Calculated properties

Task: estimate the LDA result for a (11$\bar{2}$0) slab of cobalt platinum nickel silicide (CoPt$_{2}$Ni$_{2}$Si$_{4}$) (P3m1) (7.8 Å film).
Answer: WF 5.21 eV